Simulation summary

## hydroxylated monoclinic ZrO2(-111), with 4.5 bridging OH per nm², reaction O-Hf(NEtMe)3* + H2O → O-Hf(NEtMe)2(OH)* + HNEtMe (co-reactant's ligand exchange; following O-H* + Hf(NEtMe)4 → O-Hf(NEtMe)3* + HNEtMe; the grafted Hf is bonded to two O of the surface), 1.33 nm² cell
RPBE//r2SCAN+rVV10 results
remark: r2SCAN+rVV10 missed its lab check on barriers; a higher saddle may lie on the way; the barrier may be largely the molecule's release from another site
transition-state energy relative to the adsorbed state: 0.82 eV
transition-state energy relative to the separated reactants: 0.31 eV
energy barrier of the reverse surface reaction, from adsorbed products: 0.66 eV